At the RPBE on rescaled rev-vdW-DF2 geometries level, Zn in place of one Si atom 4.2 Å below the Ru/Si-terminated CsCl-type RuSi(110) surface (remark: the same calculation in rev-vdW-DF2 missed its lab check on pure metals) shows a substitution energy (Zn taken from solid Zn, Si returned to solid Si) of 0.80 eV. According to PBE0-D3(BJ)//ωB97X-D3(BJ), NiCl2⁻ formation by DEA to NiCl2(py) with loss of pyridine in the gas phase (py: pyridine) (remark: not checked against measurements) has a thermochemical threshold energy at 0 K of -1.44 eV. At the DD-r2SCAN level, Se on Si's site next to Se on Si's site in diamond cubic Si [Fd-3m] (net spin 1 μB at charge +1 and 0 μB at charge 0) shows a transition level above valence band (+1/0) of 0.95 eV and a transition level below conduction band (+1/0) of 0.20 eV. At the DFT (r2SCAN) level, a Ga atom (bonded to 4 O; 3.47 Å from the defect) at interstitial H (charge -1; as H on metal; nearest metals Ga at 1.7 Å, In at 2.1 Å, In at 2.4 Å, Zn at 2.8 Å and In at 3.0 Å) in amorphous In-Ga-Zn oxide (In:Ga:Zn = 1:2:1) (remark: such values missed their lab check; a learned potential made the glass; usually not the lowest form at this charge; includes a lasting rearrangement of the glass) shows a quadrupole coupling C_Q of ⁷¹Ga of 18.6 MHz and a field-gradient asymmetry η of 0.80. At the HSE06 on r2SCAN geometries level, a Ga atom (bonded to 4 O; 3.55 Å from the defect) at an O vacancy holding one H (charge -1; as H on metal; the missing O was bonded to 4 Ga; nearest metals Ga at 1.9 Å, Ga at 2.1 Å, Ga at 2.2 Å, Ga at 2.3 Å and Ga at 3.2 Å) in Ga2O3 in the amorphous phase (remark: such values missed their lab check; a learned potential made the glass; metals trap two of the electrons, and in HSE06 such forms are almost never as stable as charge +1) shows a quadrupole coupling C_Q of ⁷¹Ga of -18.5 MHz. According to DFT (r2SCAN), Hg substituting for Al at the Σ7 (321)[-111] symmetric tilt grain boundary in fcc Al (one Hg atom per 0.30 nm² of boundary, pulled along its normal at 0 K with the lateral lattice held, 52-site bicrystal 4.9 Å across at its narrowest with boundaries 14 Å apart, strain counted from the clean bicrystal's length, tension positive) (remark: not fully relaxed) has a normal stress (at 18% strain) of 4.4 GPa. According to DD-r2SCAN, a vacancy of O next to interstitial H in alpha-Al2O3 [R-3c] (in its lowest form at each charge) (remark: not checked against measurements) has a relaxation volume (charge -1, Fermi level at the valence band top) of 4.3 Å³, a relaxation volume (charge -1, Fermi level at the conduction band bottom) of -3.7 Å³, a slope of the formation energy with tensile biaxial strain in the (001) plane (charge -1, Fermi level at the valence band top) of -294 meV/%, a slope of the formation energy with tensile strain under uniaxial stress along [100] (charge -1, Fermi level at the valence band top, minimum over orientations) of -162 meV/% and a slope of the formation energy with tensile strain under uniaxial stress along [100] (charge -1, Fermi level at the valence band top, maximum over orientations) of -14 meV/%. According to rev-vdW-DF2, MoCl5 on C2H5-precovered Mo(110) (3.6 C2H5/nm²) (1.12 nm² cell) (remark: this method missed its lab check on clean surfaces; the layer rearranges into a higher form than its reference, and a lower one may exist; it may split as it lands; an adsorbed state may be short-lived) has a change in adsorption energy from the clean surface (positive if weaker) of 0.54 eV. At the HSE06 on r2SCAN+rVV10 geometries level, wurtzite-structure GaN with 16.7% of its cation sites occupied by Gd ((0001) film at -3% biaxial strain, one quasi-random Ga40Gd8N48 cell) (remark: this method missed its lab check; 4f levels left out) shows a theoretical band gap (counting any defect levels) of 3.13 eV. At the CCSD(T)//ωB97X-D3(BJ) level, the gas-phase dissociative ionization e⁻ + SiMe2(OH)2 → SiMe2(OH) + OH⁺ + 2 e⁻ (remark: not checked against measurements) shows a thermochemical threshold energy at 0 K of 18.71 eV. At the transition-state theory on optB88-vdW//r2SCAN+rVV10 level, tricarbonyl(trimethylenemethane)ruthenium adsorbed on a full inhibitor layer of HCOOH (bound by HCOOH + NH2* → CHO2* + NH3; 4.3 per nm²) on amorphous Si3N4 surface with 4.3 NH2 nm⁻² and 4.3 NH nm⁻² (1.16 nm² cell) (remark: not checked against measurements; one patch of a glass that a learned potential made; the slab has a lower form; with estimated vibrations) shows a Arrhenius activation energy of molecular desorption (250 °C) of 0.68 eV, a log10 of the rate constant of molecular desorption in s⁻¹ (150 °C) of 9.4, a log10 of the rate constant of molecular desorption in s⁻¹ (250 °C) of 11.0 and a log10 of the rate constant of molecular desorption in s⁻¹ (350 °C) of 12.0. At the transition-state theory on rev-vdW-DF2//r2SCAN+rVV10 level, HfCl4 adsorbed on a full inhibitor layer of ethanol (bound by EtOH → C2H5O* + H*; 5.1 per nm²), less one molecule per cell, on clean (001) surface of C54-TiSi2 (1.57 nm² cell, gas at 10 Pa) (remark: not checked against measurements; the slab has a lower form; with estimated vibrations) shows a log10 of the equilibrium fractional coverage by the intact molecule, ignoring reactions (250 °C) of -8.7. According to rev-vdW-DF2, *SiH2F2 → *SiHF2 + *H on NiSi2(111) (Si-terminated) (remark: this method missed its lab check) has an activation barrier from the adsorbed reactant of 0.58 eV and an energy of the transition state relative to the gas-phase reactant of 0.36 eV. At the r2SCAN with spin–orbit coupling level, magnesium metal [I4/mmm] (remark: not checked against measurements; the lattice has imaginary phonons at 295 K in one or more functionals) shows a product ρλ of resistivity and mean free path (constant mean free path, along a) of 8.20 ×10⁻¹⁶ Ω m², a product ρλ of resistivity and mean free path (constant mean free path, along c) of 8.16 ×10⁻¹⁶ Ω m² and a product ρλ of resistivity and mean free path (constant mean free path, averaged over directions) of 8.19 ×10⁻¹⁶ Ω m². According to PBEsol ΔSCF on r2SCAN+rVV10 geometries, a surface O atom (bonded to H and Zn, and to Zn of the adsorbate; 0.6 Å above the adsorbate-free surface's top heavy atom) beside the adsorbed product of the step O-ZnEt* + O3 → O-Zn(OOOEt)* (earlier: ZnEt2 binds at O-H and loses Et as C2H6) on (0001)-oriented wurtzite-phase ZnO, surface-hydroxylated to 5.6 bridging OH groups/nm² (coverage 0.92 per nm²) (remark: its lab check passed, but had no case like this; the slab has an unscreened polarization field; the slab's own field lowers the top's lines by roughly 0.2 eV against the substrate's; the product may have lower forms) has a core-level O 1s binding energy (from the vacuum level of the adsorbate-free surface, calibrated to one measured line) of 534.95 eV and a core-level O 1s binding-energy shift (relative to the substrate's own line) of 1.43 eV. At the B2GP-PLYP-D3(BJ)//ωB97X-D3(BJ) level, the gas-phase electron-impact dissociative ionization e + (COF)2 → CFCFO⁺ + O + 2e (parent molecule: oxalyl fluoride) (remark: this method's mean absolute error is over its lab check's limit) shows a thermochemical threshold energy at 0 K of 17.98 eV. At the rev-vdW-DF2//r2SCAN+rVV10 level, the reaction O-[C3H9Si]* + Zr(NMe2)4 → O-Zr(NMe2)3* + [C3H9Si]NMe2 (Zr(NMe2)4 = tetrakis(dimethylamido)zirconium) at a full inhibitor layer of (dimethylamino)trimethylsilane (bound by SiMe3(NMe2) + H* → SiC3H9* + C2H7N; 3.0 per nm²) on m-ZrO2(-111) hydroxylated with 4.5 bridging OH nm⁻² (1.33 nm² cell) (remark: not checked against measurements; a higher saddle may lie on the way; from a constrained structure, not a true saddle) shows a transition-state energy (relative to the separated reactants) of 3.07 eV and an activation barrier (from the adsorbed state) of 3.70 eV. At the r2SCAN+rVV10 level, the ligand transfer F* + B(CH3)3 → CH3* + BF(CH3)2, which hands CH3 to a top Hf atom (originally bonded to 5 F and 3 O) on fluorinated monoclinic HfO2(-111), with 18.3 F per nm² (1.31 nm² cell) (remark: the starting site has a lower form; the surface is metastable, as it has a lower form) shows a zero-point correction to the activation barrier (from the adsorbed state) of 0.03 eV, a zero-point correction to the transition-state energy (relative to the separated reactants) of 0.07 eV, a zero-point correction to the adsorption energy before reaction of 0.04 eV and a zero-point correction to the reaction energy (from the separated reactants to the separated products) of 0.00 eV. According to r2SCAN+rVV10//rev-vdW-DF2, CH3NH2 adsorbed on the (010) surface of ScSi with mixed Sc/Si termination (lattice parameters c < a < b) (remark: the same calculation in rev-vdW-DF2 missed its lab check; the program warned about an electronic state) has an adsorption energy (negative if bound) of -1.23 eV and a formation energy (against CH4(g), NH3(g) and H2(g)) of -0.08 eV. At the RPBE level, a 4-atom nickel cluster on the bare (001) face of β-Mo2N (lowest form found, unreacted with the surface) (remark: the same calculation in r2SCAN+rVV10 missed its lab check; rests on an intact structure that is metastable against reacting with the surface) shows an energy to detach one atom as an isolated adatom of 0.28 eV. According to PBEsol on r2SCAN+rVV10 geometries, a TiO2/HfO2 superlattice (anatase structure, (001) orientation) (3 and 1 cation planes in turn, stress-free, space group C2, the ideal anatase cell's axes a ≤ b) (remark: not checked against measurements; its symmetry isn't settled) has a mean Born effective charge of Ti along a of 6.46 e, a mean Born effective charge of Ti along b of 6.46 e, a mean Born effective charge of Ti along c of 5.28 e, a mean Born effective charge of Hf along a of 5.10 e, a mean Born effective charge of Hf along b of 5.10 e and a mean Born effective charge of Hf along c of 5.89 e. At the r2SCAN+rVV10 level, monoclinic (P21/c) HfO2 with La on 6.25% of the cation sites and Ta on 6.25% of the cation sites (clamped to the polar phase's (001) plane at 0% biaxial strain, in its own lowest orientation, one quasi-random Hf28La2Ta2O64 cell) shows an effective coordination number of O of 3.3 and a mean bond length of O of 2.127 Å. According to collision-limit rate theory on ωB97M-V//ωB97X-D3(BJ), the exchange reaction Al(CH3)2Cl(g) + BH3(g) → AlH(CH3)Cl(g) + BH2CH3(g) (remark: not checked against measurements; no saddle was found, and the real rate may be far lower; the pair may be trapped as a complex) has a log10 of an upper bound on the rate constant in cm³ molecule⁻¹ s⁻¹ (100 °C, high-pressure limit) of -9.2, a log10 of an upper bound on the rate constant in cm³ molecule⁻¹ s⁻¹ (200 °C, high-pressure limit) of -9.2, a log10 of an upper bound on the rate constant in cm³ molecule⁻¹ s⁻¹ (300 °C, high-pressure limit) of -9.1 and a log10 of an upper bound on the rate constant in cm³ molecule⁻¹ s⁻¹ (400 °C, high-pressure limit) of -9.1. At the transition-state theory on optB88-vdW//r2SCAN+rVV10 level, the reaction Ti(NMe2)4 → C8H23N4Ti* + H* (by C-H scission; Ti(NMe2)4 = tetrakis(dimethylamido)titanium) at a full inhibitor layer of bis(dimethylamino)dimethylsilane (bound by SiMe2(NMe2)2 → SiC6H17N2* + ½ H2; 1.9 per nm²), less one molecule per cell, on clean Ru(0001) (1.57 nm² cell, gas at 10 Pa) (remark: not checked against measurements; with estimated vibrations) shows a Arrhenius activation energy of the reaction from the adsorbed state (250 °C) of 0.50 eV, a log10 of the rate constant of the reaction from the adsorbed state in s⁻¹ (250 °C) of 3.3, a log10 of the reverse rate constant in s⁻¹ (250 °C) of 5.6 and a log10 of the reaction probability per collision (250 °C) of -3.8. At the rev-vdW-DF2 level, the reaction SiF3CH3* → SiF2CH3* + F* on Ir(111) (remark: not checked against measurements) shows a reaction energy (each species adsorbed separately) of 0.68 eV. At the PBEsol + Landauer transport level, F at the asymmetric 61.9° grain boundary (1 -5 5)/(-7 -1 1) (Σ17) in fluorite CoSi2 (lowest arrangement found, 3.96 solute atoms per nm²) (remark: the same calculation in r2SCAN missed its lab check on pure metals' clean boundaries; the solute changed the boundary's structure; a lower structure may exist; may not be converged) shows a specific resistance added to the clean boundary's of 0.36 fΩ m², a specific resistance of 3.21 fΩ m², a mean electron reflection probability (incident from the (1 -5 5) grain) of 72.2 %, a mean electron reflection probability (incident from the (-7 -1 1) grain) of 72.0 % and a Landauer conductance per area of 0.2243 ×10¹⁵ S/m². At the transition-state theory on ωB97M-V//PBE0-D3(BJ) level, the gas-phase reaction Te(NMe2)2 + NH3 → Te(NH2)(NMe2) + HNMe2 (remark: not checked against measurements; the barrier from the reactants' complex may be much higher) shows a log10 of the rate per molecule in s⁻¹ under 100 Pa of the co-reactant (200 °C) of -6.8, a log10 of the rate per molecule in s⁻¹ under 100 Pa of the co-reactant (300 °C) of -5.1 and a log10 of the rate per molecule in s⁻¹ under 100 Pa of the co-reactant (400 °C) of -4.0. According to r2SCAN-D4//ωB97X-D3(BJ), gaseous MoI5 (name: molybdenum pentaiodide) (remark: not checked against measurements) has a vertical ionization energy of 7.71 eV and an adiabatic electron affinity of 3.92 eV. At the transition-state theory on optB88-vdW//r2SCAN+rVV10 level, Mo(CO)6 adsorbed on a full inhibitor layer of butyltrihydroxysilane (bound by Si(nBu)(OH)3 → SiC4H11O3* + ½ H2; 5.4 per nm²) on clean W(110) (1.48 nm² cell, gas at 10 Pa) (remark: not checked against measurements; with estimated vibrations) shows a log10 of the equilibrium fractional coverage by the intact molecule, ignoring reactions (250 °C) of -7.9. At the CCSD(T)//ωB97X-D3(BJ) level, the gas-phase dissociative electron attachment e⁻ + RuCpCl → RuCp⁻ + Cl (remark: not checked against measurements; some of this molecule's thresholds have a large triples correction; a ground state's spin is unsure) shows a thermochemical threshold energy at 0 K of 4.52 eV. According to DFT (r2SCAN), an extra Mg atom in amorphous fluorosilicate glass (SiOF) with 7% F (charge +1, mean over cells' lowest sites) (remark: the glass is a bond-switching model) has a Bader charge of Mg of 1.11 e and a net spin moment of 1 μB. According to transition-state theory on rev-vdW-DF2//r2SCAN+rVV10, the reaction O-H* + Ru(EtCp)2 → O-Ru(EtCp)* + EtCpH (Ru(EtCp)2 = bis(ethylcyclopentadienyl)ruthenium) at a full inhibitor layer of aniline (bound by aniline + OH* → C6H6N* + H2O; 2.7 per nm²) on amorphous TiO2 with 4.1 OH per nm² (1.46 nm² cell, gas at 10 Pa) (remark: not checked against measurements; one patch of a glass that a learned potential made; with estimated vibrations) has a log10 of the net rate per site in s⁻¹, ignoring competing reactions (150 °C) of -21.0, a log10 of the net rate per site in s⁻¹, ignoring competing reactions (250 °C) of -17.3 and a log10 of the net rate per site in s⁻¹, ignoring competing reactions (350 °C) of -14.8.